Computed values

1. CdGeN4SiZn in I-4: DFT (r2SCAN) density 5.98 g/cm³, energy above competing phases 54 meV/atom, cohesive energy 4.25 eV/atom
2. ZnTa2O6 in P42/mnm: DFT (r2SCAN) density 8.42 g/cm³, energy above competing phases 7 meV/atom, cohesive energy 6.61 eV/atom
3. Au5InMn in Cm: DFT (r2SCAN) density 15.31 g/cm³, energy above competing phases 20 meV/atom, cohesive energy 3.43 eV/atom, states at Fermi level 0.25 per eV per atom
4. Bi2CrO8V in I-4: r2SCAN+U density 7.09 g/cm³, energy above competing phases 32 meV/atom, states at Fermi level 0.02 per eV per atom
5. AlAsO8Zr2 in I-4: DFT (r2SCAN) density 5.51 g/cm³, energy above competing phases 24 meV/atom, cohesive energy 6.31 eV/atom
6. Be6Br12IK in R-3: r2SCAN+rVV10 density 3.49 g/cm³, energy above competing phases 77 meV/atom, cohesive energy 3.29 eV/atom
7. InNaNi2Te2 in P63/mmc: DFT (r2SCAN) density 6.54 g/cm³, energy above competing phases 99 meV/atom, cohesive energy 3.29 eV/atom, states at Fermi level 0.63 per eV per atom
8. C14 Co3SiW2: DFT (r2SCAN) density 13.40 g/cm³, energy above competing phases 24 meV/atom, cohesive energy 5.97 eV/atom, states at Fermi level 0.88 per eV per atom
9. tetragonal rutile vanadium(IV) oxide: DFT (r2SCAN) density 4.72 g/cm³, energy above competing phases 14 meV/atom, cohesive energy 6.08 eV/atom, states at Fermi level 0.43 per eV per atom; vs observed: density 4.65 g/cm³ (C4 (rutile type)); VO2 (P21/c): cohesive energy 5.96 eV per atom (heats of formation)
10. AlTi15O32 in Cmmm: DFT (r2SCAN) density 4.21 g/cm³, energy above competing phases 36 meV/atom, cohesive energy 6.68 eV/atom, states at Fermi level 0.11 per eV per atom
11. S15Zn16 in I-43m: DFT (r2SCAN) density 4.22 g/cm³, energy above competing phases 65 meV/atom, cohesive energy 3.07 eV/atom
12. Cu3Mn2O4S3Sr3 in Pmm2: DFT (r2SCAN) density 5.22 g/cm³, energy above competing phases 77 meV/atom, cohesive energy 4.68 eV/atom, states at Fermi level 0.14 per eV per atom
13. RhZr in Cmcm: DFT (r2SCAN) density 8.95 g/cm³, cohesive energy 6.40 eV/atom, states at Fermi level 0.697 per eV per atom
14. IrO5Ta in Cc: DFT (r2SCAN) density 9.41 g/cm³, energy above competing phases 79 meV/atom, cohesive energy 6.06 eV/atom, states at Fermi level 0.22 per eV per atom
15. GaIr2 in Pmma: DFT (r2SCAN) density 17.84 g/cm³, energy above competing phases 42 meV/atom, cohesive energy 5.95 eV/atom, states at Fermi level 0.52 per eV per atom
16. Ge3S6Sn in P21: DFT (r2SCAN) density 3.33 g/cm³, energy above competing phases 16 meV/atom, cohesive energy 3.65 eV/atom
17. CaNbF6 in R-3m: DFT (r2SCAN) density 2.72 g/cm³, energy above competing phases 28 meV/atom, cohesive energy 5.35 eV/atom
18. Ga2Mo3O12 in Pbcn: DFT (r2SCAN) density 3.79 g/cm³, energy above competing phases -5 meV/atom, cohesive energy 5.41 eV/atom
19. rock-salt HoTe in Fm-3m: r2SCAN+rVV10 density 8.65 g/cm³, states at Fermi level 0.526 per eV per atom
20. InLiPtTh in F-43m: DFT (r2SCAN) density 11.03 g/cm³, energy above competing phases 76 meV/atom, cohesive energy 4.71 eV/atom
21. Ga3Ni4Si in R3: DFT (r2SCAN) density 8.22 g/cm³, energy above competing phases 36 meV/atom, cohesive energy 4.40 eV/atom, states at Fermi level 0.24 per eV per atom
22. A15 AuTa3: DFT (r2SCAN) density 17.37 g/cm³, cohesive energy 6.88 eV/atom, states at Fermi level 1.474 per eV per atom
23. ClGaH2O2 in C2/m: DFT (r2SCAN) density 3.23 g/cm³, energy above competing phases 25 meV/atom, cohesive energy 3.81 eV/atom
24. Ca11MgGa8Al3Si12AsN36 in P1: DFT (r2SCAN) density 3.91 g/cm³, energy above competing phases 42 meV/atom, cohesive energy 5.23 eV/atom